Computed values

Q: What does RPBE//rev-vdW-DF2 give for the decomposition of the BH adsorbate to B and H adatoms on ruthenium (0001)?
A: The activation barrier from the adsorbed reactant is 0.38 eV.

Q: What does DD-r2SCAN give for Co on Hf's site in monoclinic HfO2 in P21/c (net spin 3 μB at charge +2 and 2 μB at charge +1, in a metastable form at charge +2) (remark: the same atoms are lower as another defect; the spin is unsure; from an extrapolated curve; such values missed their lab check)?
A: The relaxation energy (charge +2, from the geometry of charge +1) is 1.18 eV and the Huang Rhys factor (charge +2, from the geometry of charge +1) is 38.

Task: estimate the ωB97M-V/C-PCM//B3LYP-D4 result for neutral Ge–Si bond hydrolysis in GeH$_{2}$(SiH$_{3}$)–SiH$_{3}$ (SiGe cluster model) in water (direct reaction in pure water with 3 more waters included explicitly, no intermediate adduct) (remark: this method missed its lab check; the change with temperature is unreliable; ωB97M-V's barriers for Ge and SiGe are far above those from measured etch rates).
Answer: log10 of the Eyring rate per bond in s⁻¹ (80 °C, in pure water) -18.5 and log10 of the Eyring rate per bond in s⁻¹ (160 °C, in pure water) -13.9

Q: What does r2SCAN give for an O atom (bonded to 2 In and 1 Ga; 3.20 Å from the defect) at an O vacancy (charge +2; the missing O was bonded to 3 In and 1 Zn; nearest metals In at 2.4 Å, In at 2.5 Å, In at 2.6 Å, Zn at 2.8 Å and In at 3.5 Å) in a-InGaZnO (In:Ga:Zn = 3:1:2) (remark: such values missed their lab check; a learned potential made the glass)?
A: The quadrupole coupling C_Q of ¹⁷O is 5.19 MHz and the field-gradient asymmetry η is 0.51.

Task: estimate the r2SCAN+rVV10 result for polar orthorhombic (Pca21) Hf0.5Zr0.5O2 with La on 6.25% of the cation sites, Si on 3.12% of the cation sites and compensating vacancies on 1.56% of the O sites (stress-free, one quasi-random Zr15Hf14La2SiO63 cell, uniform polarization reversal through the tetragonal structure) (remark: not checked against measurements; includes an atom's hop to another site).
Answer: switching barrier 37.6 meV per formula unit, energy of the reversed state relative to the start, with the dopants left in place -10.7 meV per formula unit and spontaneous polarization (half the charge switched along c) 45.7 μC/cm²

Q: What does HSE06 ΔSCF on r2SCAN+rVV10 geometries give for an N atom (in C9H24N3Zr; bonded to 2 C and Zr; one of 3 alike) of the adsorbed product of the step O-H* + Zr(NEtMe)4 → O-Zr(NEtMe)3* + HNEtMe on α-cristobalite SiO2(101) with 4.9 single silanols per nm² (coverage 0.61 per nm²) (remark: its lab check passed, but had no case like this; the product may have lower forms)?
A: The core-level N 1s binding energy (from the vacuum level of the adsorbate-free surface, calibrated to one measured line) is 402.97 eV.

Task: estimate the r2SCAN result for an O atom (bonded to 1 In, 1 Ga and 1 Zn; 2.81 Å from the defect) at interstitial H (charge +1; as a hydroxyl; nearest metals Zn at 2.5 Å, Zn at 2.6 Å, In at 2.8 Å, Zn at 2.8 Å and Zn at 2.9 Å) in amorphous In-Ga-Zn oxide (In:Ga:Zn = 1:1:2) (remark: not checked against measurements; a learned potential made the glass; without the cell's charged background, about 0.2 eV higher per unit of positive charge; with the core hole its sign may differ).
Answer: initial-state O 1s binding-energy shift (relative to its element's mean in the defect-free film) -0.30 eV and initial-state O 1s binding-energy shift (relative to the same atom without the defect) -0.04 eV

Task: estimate the r2SCAN result for 11 atomic planes of N-terminated cubic (rock-salt) TiN(111) sandwiched between two bcc Mo(110) electrodes (stacking listed from the bottom, 10:9:10 coincidence supercell, up to 0.9% strain, close-packed rows aligned) (remark: an idealized interface).
Answer: net Bader charge per area of the lower Mo 9.8 e/nm², net Bader charge per area of the TiN -19.6 e/nm² and net Bader charge per area of the upper Mo 9.8 e/nm²

Task: estimate the PBE0-D3(BJ)/SMD//B3LYP-D4 with no outer waters result for the change from [ReO$_{3}$Cl(H$_{2}$O)$_{2}$] (distorted octahedron, spin multiplicity 1) to [ReO$_{3}$Cl(H$_{2}$O)] (trigonal bipyramid, spin multiplicity 1) in aqueous medium (H₂O(l) used to balance the equation) (remark: not checked against measurements).
Answer: standard Gibbs energy change at 25 °C -0.6 kJ/mol

Q: What does RPBE//rev-vdW-DF2 give for an adlayer of CH3CH(CH3)O on Si/Ti-terminated C54-TiSi2(131) (axes a < b < c) (1.11 nm² cell) (remark: not checked against measurements; a forced packing, past saturation)?
A: The mean formation energy per adsorbate (6.3 per nm², against CH4(g), H2O(g) and H2(g)) is 3.19 eV.

Q: What does r2SCAN on r2SCAN+rVV10 geometries give for a surface F atom (bonded to Si; level with the surface's top heavy atom; one of 9 alike) of β-Si3N4(0001) with 6.0 F and 6.0 NH per nm²?
A: The Bader charge of F (ground state) is -0.86 e and the Bader charge of F (with the core hole, counting its charge) is -0.03 e.

Task: estimate the HSE06 on r2SCAN geometries result for an O atom (bonded to 2 Ga and 1 Zn; 2.76 Å from the defect) at an O vacancy holding one H (charge +1; as H on metal; the missing O was bonded to 2 Ga and 2 Zn; nearest metals Ga at 1.8 Å, Zn at 2.1 Å, Ga at 2.4 Å, Zn at 2.6 Å and Ga at 3.4 Å) in amorphous Ga-Zn oxide (Ga:Zn = 2:1) (remark: such values missed their lab check; a learned potential made the glass).
Answer: quadrupole coupling C_Q of ¹⁷O 5.52 MHz

Q: What does RPBE ΔSCF on r2SCAN+rVV10 geometries give for a C atom (bonded to 2 H, C and Ga; one of 3 alike) of intact adsorbed GaEt3 on Mo(110)-(2×1) with 0.5 ML of O in threefold hollow sites (surface coverage 0.89 nm⁻²) (remark: its lab check passed, but had no case like this; at best metastable, as a reacted form is lower)?
A: The core-level C 1s binding energy (from the Fermi level, calibrated to one measured line) is 283.09 eV.

Task: estimate the transition-state theory on r2SCAN+rVV10 result for the reaction Cl* + H* → HCl(g) (recombinative desorption) with one atom from each of two neighbouring top atoms that aren't dimerised (SiH-Cl and SiH-H) on Si(001)-2×1, otherwise covered with H, at −3.0% in-plane strain (lateral cell area of 2.22 nm²) (remark: this method missed its lab check on barriers; a lower path may exist).
Answer: log10 of the rate constant of crossing the barrier in s⁻¹ (400 °C) -1.8, log10 of the rate constant of crossing the barrier in s⁻¹ (600 °C) 1.6, log10 of the rate constant of crossing the barrier in s⁻¹ (800 °C) 3.7 and log10 of the rate constant of crossing the barrier in s⁻¹ (1000 °C) 5.2

Q: What does HSE06 on r2SCAN geometries give for a Zn atom (bonded to 3 O; 1.56 Å from the defect) at an O vacancy (charge 0; the missing O was bonded to 1 In and 2 Zn; nearest metals Zn at 1.6 Å, In at 1.8 Å, Zn at 2.1 Å, Zn at 3.8 Å and In at 4.0 Å) in low-density a-InGaZnO$_{4}$ (ρ = 5.24 g/cm³) (remark: such values missed their lab check; a learned potential made the glass)?
A: The quadrupole coupling C_Q of ⁶⁷Zn is 27.4 MHz.

Task: estimate the r2SCAN with spin–orbit coupling + Boltzmann transport with a constant mean free path result for tetragonal HfAu in P4/nmm, no. 129 (r²SCAN geometry) (remark: the same calculation in r2SCAN missed its lab check).
Answer: apparent carrier density from the size of the mean Hall coefficient at 295 K 6.02 ×10²² cm⁻³ and Hall mobility at 295 K per nm of mean free path 0.694 cm²/(V s)

Q: What does rev-vdW-DF2 on r2SCAN+rVV10 geometries give for one N2 molecule in amorphous Al2O3 (at one cell's bottleneck, centred 1.65 Å from the nearest atom of the undisturbed glass, closest contact N to Al 1.89 Å) (remark: not checked against measurements; a learned potential made the glass; bonds of the glass change; for the intact gas, which may also react with the glass; the gas only turns or shifts at the saddle; the gas is partly an ion, which semilocal DFT favours; a lower path may be missing)?
A: The barrier to permeation (highest point of the easiest path through the glass, relative to the free gas) is 5.34 eV and the barrier to diffusion (highest point of the easiest path through the glass, relative to the lowest site) is 4.64 eV.

Task: estimate the r2SCAN+rVV10 result for the polar Pca2₁ phase of Hf$_{0.5}$Zr$_{0.5}$O$_{2}$ with 3.12 cat.% Cd and compensating vacancies on 1.56% of O sites (stress-free, single Zr$_{16}$Hf$_{15}$CdO$_{63}$ special quasirandom structure, collective polarization reversal through the nonpolar tetragonal intermediate) (remark: not checked against measurements).
Answer: switching barrier 49.5 meV per formula unit, energy of the reversed state relative to the start, with the dopants left in place 13.1 meV per formula unit and spontaneous polarization (half the charge switched along c) 49.4 μC/cm²

Task: estimate the HSE06 on r2SCAN geometries result for SiGe (F-43m) with P on 6.25% of the Si sites (1.5×10²¹ cm⁻³) (ordered alloy, periodic array of neutral dopants, at the undoped r2SCAN lattice, no spin-orbit coupling) (remark: not checked against measurements; the sampled k-points may miss some valleys).
Answer: Fermi level above the conduction band edge 0.353 eV

Task: estimate the r2SCAN+rVV10//rev-vdW-DF2 result for bond cleavage in SiCl$_{3}$CH$_{3}$* to yield CH$_{3}$* and SiCl$_{3}$* on the Si-terminated HfSi(210) slab (bulk cell with b < c < a) (remark: the same calculation in rev-vdW-DF2 missed its lab check; only an estimate, as no saddle converged).
Answer: activation barrier from the adsorbed reactant 1.01 eV and energy of the transition state relative to the gas-phase reactant 0.25 eV

Task: estimate the r2SCAN result for missing oxygen atom in amorphous In-Ga-Zn oxide with In, Ga and Zn in the atomic ratio 2:1:1 (S3 (171-atom structural model)) (remark: a learned potential made the glass; not checked against measurements; the RPA puts such levels lower in energy).
Answer: transition level below conduction band (+2/0, between each charge's most stable site) -0.50 eV

Q: What does ωB97M-V/SMD//B3LYP-D4 with no outer waters give for the aqueous conversion of [MoO2(C7H5O3)(OH)(H2O)] (distorted octahedral, singlet, ligand bound by 1 carboxyl O and 1 phenolic O, protonated at carboxyl O) to [MoO2(C7H5O3)(OH)] (trigonal bipyramidal, singlet, ligand bound by 1 carboxyl O and 1 phenolic O, protonated at carboxyl O) (balanced by liquid water; ligand, in any protonation state: salicylate) (remark: not checked against measurements)?
A: The standard Gibbs energy change at 25 °C is 3.6 kJ/mol.

Task: estimate the r2SCAN+rVV10 result for a regular Si-O bond near the interface of nitrided SiO2 on 4H-SiC(11-20) (0.7 Å into the amorphous SiO2 from interface 1, total charge 0, reaction: Si-O + H2 → Si-H + H-O) (remark: one path at one site in one model; not checked against measurements).
Answer: energy of the initial state relative to the neutral site alone and H2 in the gas 0.10 eV, energy of the transition state relative to the neutral site alone and H2 in the gas 2.55 eV and energy of the final state relative to the neutral site alone and H2 in the gas 1.99 eV

Q: What does PBEsol ΔSCF on r2SCAN geometries give for an added O atom (bonded to 2 Hf at 1.88 to 1.95 Å with an angle of 137°; 4.3 Å into the amorphous HfO2 from the electrode's outer plane) at interstitial O (4.3 Å into the amorphous HfO2 from the electrode's outer plane) in a stack of amorphous HfO$_{2}$ sandwiched between TiN(001) electrodes with 5.2 additional O atoms/nm² (remark: atoms' shifts narrowly missed their lab check; one small model of the interface; the stack has a lower, rebuilt form; includes a wider rearrangement of the stack; atoms move off their sites; the shift's zero is unsure by a few tenths of an eV)?
A: The core-level O 1s binding-energy shift (relative to the mean line 3 to 5.5 Å from the metal in the amorphous HfO2 without the defect) is -0.47 eV, the initial-state part of the O 1s shift (relative to the mean line 3 to 5.5 Å from the metal in the amorphous HfO2 without the defect) is -0.45 eV and the final-state (screening) part of the O 1s shift (relative to the mean line 3 to 5.5 Å from the metal in the amorphous HfO2 without the defect) is -0.02 eV.

Task: estimate the DD-PBE0 + transition-state theory with r2SCAN prefactors result for interstitial H in amorphous In-Ga oxide (In:Ga = 3:1) (mean over samples) (remark: a learned potential made the glass; the activation energy is too high, to judge by measurements).
Answer: log10 of the defect's diffusivity in cm²/s (at 100 °C, Fermi level at the conduction band minimum, with trapping at charge -1) -18.1, log10 of the defect's diffusivity in cm²/s (at 200 °C, Fermi level at the conduction band minimum, with trapping at charge -1) -14.6, log10 of the defect's diffusivity in cm²/s (at 300 °C, Fermi level at the conduction band minimum, with trapping at charge -1) -12.4 and log10 of the defect's diffusivity in cm²/s (at 400 °C, Fermi level at the conduction band minimum, with trapping at charge -1) -10.8

Task: estimate the PBE0-D3(BJ) result for the gas-phase reaction Bi(iPr)3 → Bi(iPr)2 + iPr.
Answer: Bi-C distance to the leaving ligand in the reactant 2.286 Å, total Wiberg-Mayer bond order to the leaving ligand 0.89, relaxed force constant of the bond that breaks 161 N/m, Bader charge on the leaving ligand in the reactant -0.29 e and electronic dissociation energy to unrelaxed fragments 232 kJ/mol

Q: What does r2SCAN on HSE06 geometries give for substitutional N in cubic diamond (C) (charge 0, spin 1/2, about C3v symmetry, nucleus: N with 3 C at 1.47 Å, part of the defect, 2.04 Å from the atom with the most spin)?
A: The quadrupole coupling eQVzz/h of ¹⁴N is -5.75 MHz and the net spin on the atom (in its Voronoi cell) is 0.174 electrons.

Task: estimate the r2SCAN with HSE06 band edges result for W on the Ta site in LiNbO3-type LiTaO$_{3}$ (each chemical potential set to the energy per atom of the pure element) (remark: not checked against measurements).
Answer: formation energy with Fermi level in mid gap 2.18 eV and most stable charge with Fermi level in mid gap 1 e

Task: estimate the r2SCAN result for Mn solute at the Σ5(210)[001] STGB in fcc Rh (most energetically favourable site, 1 impurity atom per 0.81 nm²).
Answer: shortest Mn-Rh distance from the solute 2.78 Å, Bader charge of the Mn solute 0.91 e, Hirshfeld magnetic moment of the Mn solute 4.05 μB and Voronoi volume of the Mn solute 16.4 Å³

Q: What does r2SCAN on r2SCAN+rVV10 geometries give for substitutional Nb on the Ta site at the 180° (11$\bar{2}$0) domain wall of LiTaO$_{3}$ (R3c) (Y-wall, charge state 0, defect site (0.5, 0.5, 0.5) in rhombohedral coordinates of the non-polar reference structure, 81 Å² wall area per defect) (remark: not checked against measurements)?
A: The binding energy to the wall (positive if they attract) is -0.007 eV and the size of its energy difference between the two domains is 0.001 eV.

Q: What does DD-r2SCAN give for interstitial O in wurtzite ZnO in P63mc (in its lowest form at each charge) (remark: not checked against measurements)?
A: The lowest principal value of the elastic dipole (positive if it expands the crystal) (charge 0) is 9.3 eV, the middle principal value of the elastic dipole (positive if it expands the crystal) (charge 0) is 9.6 eV and the highest principal value of the elastic dipole (positive if it expands the crystal) (charge 0) is 12.8 eV.

Task: estimate the PBEsol + Boltzmann transport with a constant mean free path result for cubic Li$_{2}$Ca in Fd$\bar{3}$m, no. 227 (r²SCAN geometry) (remark: the same calculation in r2SCAN missed its lab check).
Answer: apparent carrier density from the size of the mean Hall coefficient at 295 K 4.36 ×10²² cm⁻³ and Hall mobility at 295 K per nm of mean free path 1.28 cm²/(V s)